{"compound": "polar orthorhombic (Pca21) HfO2 with La on 12.5% of the cation sites and compensating vacancies on 3.12% of the O sites", "system": "stress-free, one quasi-random Hf28La4O62 cell, single domain, axis 1 the long one and 3 along the polarization as counted from fluorite", "method": "r2SCAN", "remark": "not checked against measurements", "C11 [GPa]": 285, "C22 [GPa]": 359, "C33 [GPa]": 358, "C23 [GPa]": 130, "C13 [GPa]": 113, "C12 [GPa]": 114}
{"compound": "wurtzite GaN with Y on 8.33% of the cation sites", "system": "stress-free, one quasi-random Ga44Y4N48 cell, single domain", "method": "r2SCAN+rVV10", "remark": "not checked against measurements", "C11 [GPa]": 322, "C12 [GPa]": 137, "C13 [GPa]": 109, "C33 [GPa]": 333, "C44 [GPa]": 86}